Simulation summary

orthorhombic Sc₃S₄ in Cmmm; DFT (r2SCAN); nearest neighbours (Sc–S): 2.56 Å
Sr2Mg2Zn in C2/c; DFT (r2SCAN); nearest neighbours (Mg–Zn): 2.86 Å; nearest neighbours (Sr–Zn): 3.41 Å